Simulation summary

Within r2SCAN + T-matrix and Boltzmann transport, V on Al's site in alpha-Al2O3 (R-3c) (charge -1, 3 unpaired electrons, no free-carrier scattering, 1e20 defects/cm³) (remark: this method missed its lab check on dopants that give free carriers; the defect's scattering is probably a little low; leaves out scattering by the defect's spin or reorientation) is found to have a κ_lat perpendicular to c at room temperature of 34.4 W/m·K and a lattice contribution to the thermal conductivity in the c direction at room temperature of 35.2 W/m·K.

Slip by [100] on (011) in WSi2 (I4/mmm) (between atomic planes 0.98 Å apart) was studied in PBEsol on r2SCAN geometries (remark: not checked against measurements), where its unstable stacking fault energy γ_usf with relaxation only normal to the slip plane equals 2174 mJ/m².

Within r2SCAN+rVV10, Hf0.5Zr0.5O2 in the tetragonal P42/nmc structure with Ba replacing 3.12% of the cations, charge-balanced by vacancies on 1.56% of the O sites (epitaxially strained to the (111) plane of the polar phase at -3% biaxial strain, in its own lowest-energy orientation, single Zr16Hf15BaO63 SQS) (remark: the tetragonal cell is distorted, and is tetragonal only on average) is found to have a density (ρ) of 7.951 g/cm^3 and an effective polar phonon frequency ω_eff of 255 cm^-1.

Within PBEsol, (Ca, Si)-codoped w-AlN with Ca on 12.5% and Si on 12.5% of cation sites (0 GPa, one Al36Ca6Si6N48 quasirandom supercell, spatially uniform +P to −P switching through P6_3/mmc) (remark: not checked against measurements) is found to have a ΔE_sw (switching barrier) of 226.5 meV per formula unit, an energy difference between the reversed and initial states at fixed dopant positions of -6.5 meV per formula unit and a P_s = ΔP/2 along the c axis of 128.7 μC cm⁻².

Within r²SCAN, Mo at an interstitial site (Mo(i)) in hexagonal germanium dioxide is found to have a molybdenum Bader net charge at a total defect charge of +6 of 2.90 e, a molybdenum Bader net charge at a total defect charge of +5 of 2.63 e, a molybdenum Bader net charge at a total defect charge of +4 of 2.32 e, a molybdenum Bader net charge at a total defect charge of +3 of 2.59 e, a molybdenum Bader net charge at a total defect charge of +2 of 2.79 e and a molybdenum Bader net charge at a total defect charge of +1 of 1.87 e.

Within HSE06 on r2SCAN geometries, the (0001) I1 intrinsic stacking fault in hexagonal zinc oxide (ZnO) (P6_3mc) (n = 2×10²⁰ cm⁻³) (remark: not checked against measurements) is found to have a fault energy per unit area of 39.6 mJ/m².

Within r2SCAN + Landauer transport, the C40 TaSi2(0001) / 7 atomic planes of Ta-terminated rock-salt TaN(111) / C40 TaSi2(0001) junction (bottom-to-top order, 3:7:3 commensurate interface supercell (surface cells per layer), max. strain 0.4%, layer-to-layer twist of close-packed rows 17°, then 17°) (remark: this method missed its lab check on sharp joins of pure metals; an idealized interface) is found to have a resistance-area product of 4.82 fΩ m², an average electron reflection coefficient of 62.1 % and a specific Landauer conductance (per unit area) of 0.1289 ×10¹⁵ S/m².

Within transition-state theory on rev-vdW-DF2//r2SCAN+rVV10, the reaction WF6 → WF6* (between the inhibitors) at a full inhibitor layer of butanethiol (bound by BuSH → C4H9S* + ½ H2; 5.6 per nm²), less one molecule per cell, on TiN(100) (clean surface) (at a gas pressure of 10 Pa, in a 1.78 nm² simulation cell) (remark: not checked against measurements; from a constrained structure, not a true saddle; the inhibitors move aside, over an unknown barrier; the reference layer relaxed to a lower form; the top may be a constrained point on the way into the layer; with estimated vibrations) is found to have an activation energy for reaction out of the adsorbed state from the Arrhenius equation at 400 °C of 0.28 eV, a log10(k/s⁻¹) from the adsorbed state at 400 °C of 10.1, a log10 of the backward rate constant (s⁻¹) at 400 °C of 7.0 and a log10 of the site-normalised forward rate (s⁻¹) at 400 °C, reverse step neglected of 1.2.

An O atom (bonded to 2 Ga and 2 Zn; 3.07 Å from the defect) at an O vacancy (charge 0; the missing O was bonded to 1 Ga and 3 Zn; nearest metals Ga at 1.6 Å, Zn at 1.8 Å, Zn at 2.5 Å, Zn at 2.7 Å and Ga at 3.6 Å) in gallium zinc oxide (amorphous, 1 Ga per 1 Zn) was studied in r²SCAN (remark: not checked against measurements; a learned potential made the glass; with the core hole its sign may differ), where its initial-state O 1s core-level binding energy shift relative to the O average in the defect-free film equals -0.01 eV and its initial-state ΔBE(O 1s) vs. the same atom without the defect equals -0.36 eV.

Re on Si's site in α-quartz SiO2 (P3221) (net spin 1 μB at charge +2 and 2 μB at charge +1) was studied in HISS (remark: such barriers missed their lab check, and real ones can be far lower), where its ΔE_b for h⁺ capture (Marcus), initial charge state +1 equals 0.06 eV.

one Kr atom on free-standing graphene with a ten-atom hole (two fused rings) whose 8 rim atoms each carry one H was studied in rev-vdW-DF2 on r2SCAN+rVV10 geometries (remark: r2SCAN+rVV10 missed its lab check on the few such cases measured), where its adsorption energy E_ads in the physisorbed state (negative when bound) equals -0.129 eV.

Within RPBE, Au grown pseudomorphically on Mg(0001) (remark: the same calculation in r2SCAN+rVV10 missed its lab check on wetting) is found to have an energy cost per film atom of growing monolayer 1 from strain-free bulk metal (negative when wetting is favoured) of -0.43 eV, an energy cost per atom of growing monolayer 2 from strain-free bulk metal of 0.18 eV, an energy cost per atom of growing monolayer 3 from strain-free bulk metal of 0.10 eV, a formation energy of the first monolayer per unit area, from the bulk metal and the bare substrate of -0.76 J m⁻², a −E_ads per atom for the first monolayer, relative to free atoms (positive = bound) of 2.88 eV and an energy per atom to bury the first monolayer beneath the top substrate layer of -0.34 eV.